1. RaUV2N6 (#123): DFT-r2SCAN mass density 7.70 g/cm^3, cohesive energy 5.71 eV/atom
2. Na2TlNb3O9 (#158): r2SCAN+rVV10 E_form -2.60 eV/atom
3. ordered Cd0.75Zn0.25GeO3 (#88): DFT-r2SCAN average volume per atom 11.5 Å³/atom
4. ferroelectric LiNbO3 (R3c): G0W0 with spin-orbit coupling calculated VBM–CBM gap 5.33 eV [experiment: optical gap = 3.7 eV (298 K)]
5. ThTiBr8 (#8): r2SCAN+rVV10 mass density 4.56 g/cm^3, cohesive energy 3.88 eV/atom
6. TlHCO2 (#52): DFT-r2SCAN (remark: without LO-TO splitting) highest-frequency Γ mode without LO–TO splitting 2930 cm^-1
7. Fe4GaB4 (#71): DFT-r2SCAN net spin moment 0.78 Bohr magnetons per atom
8. BaAcPt2Sb2 (#164): DFT-PBEsol mass density 9.96 g/cm^3, density of states at the Fermi level 0.26 per eV per atom
9. RbMo2SbO8 (#9): r2SCAN+rVV10 average volume per atom 14.1 Å³/atom
10. NaLiPdP2 (#63): r2SCAN+rVV10 net spin moment 0.00 Bohr magnetons per atom
11. Rb2K5BH4 (I-4m2): DFT-PBEsol E_form -0.17 eV/atom
12. ilmenite-type ZnSnO3 (#148): DFT-r2SCAN maximum eigenvalue of the hole effective-mass tensor 4.71 m_0, splitting between the top two valence bands at the VBM 0.36 eV, smallest vertical gap to the next band up among states near the conduction band edge 3.98 eV, closest approach in energy of the top valence band to the next lower band around the VBM 0.00 eV
13. Li4Y3Ge4 (Immm): r2SCAN, for the best-conducting or the mean polarisation energy of the first plasmon for the polarisation of highest conductivity or averaged over polarisations 14.76 eV
14. Lu2S3 (#62): r2SCAN+rVV10 net spin moment 0.00 Bohr magnetons per atom
15. CaAgP (#189): PBEsol, quasi-harmonic to first order DFT-PBEsol average linear TEC in the range 300–1000 K 17.7 ppm/°C, orientationally averaged linear TEC α at T = 300 K (GGA-PBEsol) 17.0 ppm/°C, PBEsol Grüneisen parameter γ at 300 K 1.93
16. RbHIBr (#46): r2SCAN+rVV10 E_form -1.01 eV/atom